Crystal & Space group & System & Functional & Remark & Gallium-69 hyperfine parameter along the principal axis of weakest coupling [MHz] & Intermediate-magnitude principal value of the ⁶⁹Ga hyperfine tensor [MHz] & ⁶⁹Ga A-tensor eigenvalue of largest magnitude [MHz] \\
\hline
wurtzite GaN & #186 & As_N–V_N pair, charge 0, spin 1/2, about Cs symmetry, nucleus: Ga with 4 N at 1.94 to 1.96 Å, 5.56 Å from the atom with the most spin, mean of 2 alike & HSE06 hybrid DFT & the isotropic part lacks core polarization & 32.1 & 32.2 & 37.3 \\